Simulation summary

Formula, Space group, System, Functional, Volume per atom [Å³ per atom]
Ga7P5Sb2, "R3m, rhombohedral", -, HISS, 22.2
MoSnO4, "P2_13, cubic", -1.5% biaxial strain in the (001) plane, PET-OMat-S (machine-learned potential), 17.7